Computed values

compound; symmetry; theory; highest mode slope [cm-1/GPa]; highest mode Gruneisen parameter; least Gruneisen parameter of modes from 50 cm-1; bulk modulus [GPa]
intermetallic Hf3Nb2Ga3; P6_3/mcm; DFT-r2SCAN; 3.8; 1.89; 0.6; 146